rhombohedral Co1 Ir3 Sb4 Te4 (R3, No. 146) (+1.2% (0001) biaxial strain) was studied in HSE06 hybrid DFT, where its lattice constant a equals 9.105 Å, its lattice constant c equals 10.96 Å, its density equals 10.34 g/cm³, its mean distance to the nearest neighbour equals 2.631 Å, its shortest distance from Te to its first shell of neighbours equals 2.616 Å and its longest distance from Te to its first shell of neighbours equals 2.815 Å.
Within HISS, orthorhombic In2 Zn1 (Cmmm, No. 65) is found to have a theoretical band gap of 0.00 eV.
Within DFT (PBEsol), monoclinic Ag2 I4 Pb1 (C2/m, No. 12) (remark: doubtful) is found to have a hole mass (harmonic mean over directions) of 2.248 m_e.
Cu2HgPbSe4 (I-42m) was studied in optPBE-vdW, where its volume equals 27.0 Å³ per atom.
Within HISS, Ca10CuAg (I4/mmm) (-2.4% biaxial strain in the (110) plane) is found to have a theoretical band gap of 0.00 eV.
Within DFT (PBEsol), orthorhombic Al2 Ir6 Zn3 Zr1 (Immm, No. 71) ((100)-plane biaxial strain: +1.5%, cell clamped out of plane) (remark: without LO-TO splitting) is found to have a highest zone-center phonon frequency of 307 cm⁻¹.
Within DFT (PBEsol), hexagonal Al1 As1 H1 Na1 (P6_3mc, No. 186) (+1% [11-20] uniaxial strain) is found to have an energy relative to the unstrained cell of 0.484 meV/atom and a uniaxial stress, positive in tension of 0.839 GPa.
Within HSE06 hybrid DFT, rhombohedral Bi1 La1 O6 Sr2 (R-3, No. 148) (constrained to the Ca2LaBiO6 lattice) is found to have a mean distance to the nearest neighbour of 2.168 Å and a mean distance from the Sr site to its 6 nearest neighbours of 2.616 Å.
hexagonal Ge1 Hf1 Ir1 (P-6m2, No. 187) was studied in vdW-DF-cx, where its lowest optical phonon at the zone centre (negative if imaginary) equals 99.64 cm⁻¹.
Within optPBE-vdW, rhombohedral Cd5 Pb1 S6 (R3, No. 146) is found to have a mean electron effective mass of 0.26 electron masses.
Measurements on C (diamond, Fd-3m) find a thermal conductivity of 2100 W/(m K) (298 K, CVD-grown). Measurements on unstrained C (diamond, Fd-3m) find a thermal conductivity of 2000 W/(m K) (type I) and a thermal conductivity of 2000 W/(m K). Within r2SCAN meta-GGA, C (Fd-3m) (-2.4% uniaxial strain along [111]) is found to have a lowest optical phonon at the zone centre (negative if imaginary) of 1329 cm⁻¹, a mean lattice thermal conductivity at 300 K of 2517 W/(m K), a lattice thermal conductivity across the c axis at 300 K of 2454 W/(m K), a lattice thermal conductivity along the c axis at 300 K of 2644 W/(m K) and a mean lattice thermal conductivity at 300 K with a single isotope of each element of 3555 W/(m K).
Within r2SCAN meta-GGA, Y2Sc2Se3S (Pm) (-1% biaxial strain in the (001) plane) (remark: without LO-TO splitting) is found to have a highest zone-center phonon frequency of 328 cm⁻¹.
Within DFT (PBEsol), tetragonal Al2 Ba1 Ir1 Rh1 (I-4m2, No. 119) is found to have a Poisson's ratio (Hill average) of 0.266, a longitudinal speed of sound in a polycrystal of 4.045 km/s, a transverse speed of sound in a polycrystal of 2.284 km/s and an elastic Debye temperature of 278.0 K.
trigonal Li1 Mg1 Na1 S2 (P3m1, No. 156) was studied in DFT (PBEsol), where its mean electron effective mass equals 0.27 electron masses.
Within DFT (PBEsol), tetragonal Al1 Y4 Zn1 (P4/mmm, No. 123) is found to have an elastic constant C33 of 70.82 GPa, an elastic constant C44 of 47.19 GPa, a Drude plasma energy (mean over directions) of 2.611 eV, a Drude plasma energy (in the basal plane) of 2.841 eV, a Drude plasma energy (along c) of 2.076 eV and a resistivity times mean free path, ρλ (mean over directions) of 18.88 10⁻¹⁶ Ω m².
Sn2SeTe (R-3m) was studied in DFT (PBEsol), where its formation energy equals -0.36 eV per atom.
hexagonal N2 Te1 Zr2 (P6_3/mmc, No. 194) was studied in revTPSS, where its density of states within about 0.2 eV of the Fermi level equals 0.114 states/eV per atom.
Within PET-OMat-S (machine-learned potential), MoAl2Cu (Pmmm) is found to have a shear modulus (Hill average) of 48.61 GPa, a Young's modulus (Hill average) of 130.3 GPa, a Poisson's ratio (Hill average) of 0.340, a longitudinal speed of sound in a polycrystal of 5.716 km/s, a transverse speed of sound in a polycrystal of 2.814 km/s and an elastic Debye temperature of 386.3 K.
monoclinic As2 Ca1 O8 Pt1 (C2/m, No. 12) (+1% (001) biaxial strain) was studied in PBE0, where its volume equals 13.3 Å³ per atom.
cubic Cu7 In1 (Fm-3m, No. 225) was studied in DFT (PBEsol) (remark: without LO-TO splitting), where its highest zone-center phonon frequency equals 264 cm⁻¹.
orthorhombic Al1 B1 P2 (Pmn2_1, No. 31) (+1.6% [001] uniaxial strain) was studied in M11, where its theoretical band gap equals 5.53 eV.
Within BLYP, tetragonal Mo1 W5 (P4/mmm, No. 123) (constrained to the Nb5Mo lattice) is found to have a density of states within about 0.2 eV of the Fermi level of 0.587 states/eV per atom.
tetragonal Mg4 Se2 Te3 Zn1 (I-4m2, No. 119) was studied in DFT-LDA, where its hole mass (harmonic mean over directions) equals 0.424 m_e.
rhombohedral Ba3 La3 O9 Y1 (R3, No. 146) was studied in HSE06 hybrid DFT (remark: doubtful: it includes the strain energy of another functional's geometry), where its energy of mixing from Ba3Y4O9 and Ba3La4O9 in the R3 structure equals 17.55 meV/atom.
Experiment gives O2 Sn1 (cassiterite, P42/mnm) a density of 6.99 g/cm³ (gem-quality mineral). orthorhombic O2 Sn1 (Pbca, No. 61) was studied in HSE06 hybrid DFT, where its lattice constant a equals 5.070 Å, its lattice constant b equals 9.983 Å, its lattice constant c equals 5.144 Å, its density equals 7.690 g/cm³, its mean distance to the nearest neighbour equals 2.066 Å and its shortest distance from O to its first shell of neighbours equals 2.032 Å.
Within DD-RSH-CAM, HfTi2GeO8 (Cmmm) (on the lattice of HfSn2GeO8) is found to have a theoretical band gap of 4.09 eV.
Within DFT (PBEsol), rhombohedral ordered Mg0.5Zn0.5Se (R-3m, No. 166) (-1.2% (10-10) biaxial strain) is found to have a theoretical smallest direct gap of 0.621 eV.
rhombohedral Al4 In3 P7 (R3m, No. 160) was studied in r2SCAN meta-GGA, where its lowest optical phonon at the zone centre (negative if imaginary) equals 39.00 cm⁻¹, its mean electronic relative permittivity equals 8.153 and its long-wavelength refractive index (mean over directions) equals 2.855.
Within r2SCAN meta-GGA, triclinic Br1 Cl3 Cs1 O1 V1 (P1, No. 1) (-1% (100) biaxial strain) (remark: doubtful) is found to have a static dielectric constant of 6.3.
Within DFT-LDA, LiLuSiCO6 (R3) is found to have a mean electron effective mass of 1.14 electron masses.
monoclinic Al1 La1 Se2 (P2_1/m, No. 11) was studied in PET-MAD-S 1.6+D3(BJ) (machine-learned potential), where its volume equals 24.2 Å³ per atom.
rhombohedral As1 Cd1 Ga1 S1 (R3m, No. 160) was studied in MACE-MPA-0 (machine-learned potential) (remark: without LO-TO splitting), where its highest zone-center phonon frequency equals 275 cm⁻¹.